DFT results

When WCoNi₂Al₄ (No. 123) is calculated with HSEsol, the net moment is 0.23 μB/atom.
When MnNi₆Cu (No. 123) is calculated with DFT (PBEsol), the net moment is 0.73 μB/atom.
When LaErLi₂Si₂ (No. 164) (at the lattice parameters of LaErCu₂Si₂) is calculated with HSE06 hybrid DFT, the net moment is 0.51 μB/atom.
When SrCu₃Ge₄O₁₂ (No. 204) ((001) biaxial strain, ε = +2%) is calculated with HSEsol, the net moment is 0.15 μB/atom.
We ran LDA+SOC on MnSe₂ (No. 164) and found that its net moment is 0.87 μB/atom. In experiments on MnSe2 (P-3m1), the saturation moment per atom is 1.3 μB (monolayer, film, approximate, MBE-grown on GaSe-seeded GaAs).
We ran DFT (PBEsol) on CuCrO4 (Cmcm) (+1.6% uniaxial strain along [100], other dimensions held) and found that its net moment is 0.17 μB/atom.
When WCo₃ (No. 223) is calculated with HSE06 hybrid DFT, the net moment is 0.73 μB/atom.
We ran r2SCAN meta-GGA on Fe₂C (No. 140) (under 8 GPa pressure) and found that its net moment is 1.48 μB/atom. In experiments on Fe2C (χ, C2/c) at ambient pressure, the saturation moment per atom is 1.17 μB.
When cubic CsMnCl₃ ((001) biaxial strain, ε = +3%) is calculated with r2SCAN meta-GGA, the net moment is 0.00 μB/atom.
We ran HSE12 on WNb₂Cr₂N₅ (No. 44) and found that its net moment is 0.47 μB/atom.
When FeCo5Ga4 (P4/mmm) (+1.6% biaxial strain in the (100) plane) is calculated with DFT (PBEsol), the net moment is 0.55 μB/atom.
We ran TASK on Rb₂TlTb₃S₆ (No. 12) (under 0.5 GPa pressure) and found that its net moment is 1.50 μB/atom.
When NiPt₅ (No. 123) is calculated with r2SCAN+SOC (remark: doubtful), the net moment is 0.34 μB/atom.
When KCoF₃ (No. 123) (-0.75% axial strain in the [001] direction) is calculated with DFT (PBEsol), the net moment is 0.00 μB/atom.
We ran r2SCAN meta-GGA on Np₂Te₅ (No. 137) (remark: doubtful: the k-mesh, or the interpolation on it, may be too coarse) and found that its net moment is 0.92 μB/atom.
We ran DFT (PBEsol) on Sr₂MnO₃ (No. 15) ((001) biaxial strain, ε = -1%) (remark: not the ground state) and found that its net moment is 0.83 μB/atom.
When α-BiFeO₃ ((112̄0) biaxial strain, ε = -2%) is calculated with mTASK, the net moment is 0.00 μB/atom. As measured, BiFeO3 (perovskite) has a saturation moment per atom of 0.01 μB (in a saturating field, 5 K, weak ferromagnetism of canted antiferromagnet, epitaxial film, SQUID magnetometry).
We ran BEEF-vdW on CaRuCoO6 (P-31m) (on the lattice of SrRuCoO6) and found that its net moment is 0.19 μB/atom.
We ran rMS-RPBEl on RuCoNiCu₂Al₅ (No. 38) (-1.2% axial strain in the [001] direction) and found that its net moment is 0.04 μB/atom.
We ran DFT (PBEsol) on SrCoPdO6 (P-31m) (remark: doubtful: a missing or small moment may come from starting with too little spin, or none) and found that its net moment is 0.22 μB/atom.
When orthorhombic CaVO₃ (No. 62) (under 8 GPa pressure) is calculated with r2SCAN meta-GGA, the net moment is 0.20 μB/atom.
We ran PBEsol+SOC on Ca₂CrO₃I (No. 129) and found that its net moment is 0.43 μB/atom.
When BaFePtO6 (P-31c) (spins alternating (0001) planes) is calculated with rSCAN (remark: doubtful), the net moment is 0.00 μB/atom.
When FeIr₈ (No. 139) ((001) biaxial strain, ε = +1%) is calculated with DFT (PBEsol), the net moment is 0.16 μB/atom.
When TiCo₅ (No. 216) (+2.25% biaxial strain in (001), no Poisson relaxation) is calculated with DFT (PBEsol) (remark: doubtful), the net moment is 1.09 μB/atom.
When CrVZrN3 (P3m1) is calculated with DFT (PBEsol), the net moment is 0.37 μB/atom.
We ran r2SCAN meta-GGA on URhIn (P-62m) (+1% biaxial strain in the (0001) plane) and found that its net moment is 0.79 μB/atom.
We ran DFT (PBEsol) on CoAuAgIn (No. 119) and found that its net moment is 0.00 μB/atom.
When α-Sr₂VO₄ (No. 139) is calculated with DFT-LDA, the net moment is 0.11 μB/atom.
When rutile VO₂ (No. 136) (up-up-down-down magnetic structure) is calculated with MS-PBEl, the net moment is 0.00 μB/atom.
We ran DFT (PBEsol) on AuMnO₂ (No. 166) (at the lattice parameters of AuCoO₂) and found that its net moment is 0.52 μB/atom.
We ran HSE06 hybrid DFT on ordered Mg₀.₂₅Zn₀.₇₅Co (No. 123) and found that its net moment is 0.88 μB/atom.